First-principles data

Crystal	Symmetry	Case	Theory	Remark	Classical (Franck-Condon) emission energy for radiative electron capture at charge 0 [eV]	Vertical photoionisation energy for electron release from charge state -1 [eV]	E_em for hole capture at q = -1 (vertical, if radiative) [eV]	Vertical photoionisation energy for hole release from charge state 0 [eV]
α-quartz silicon dioxide	P3221	C at the O position adjacent to interstitial Cu, net spin 1 μB at charge 0 and 0 μB at charge -1, in a metastable form at charge 0	DFT (r2SCAN)	such energies were too low in their lab check	1.82	4.13	2.48	4.79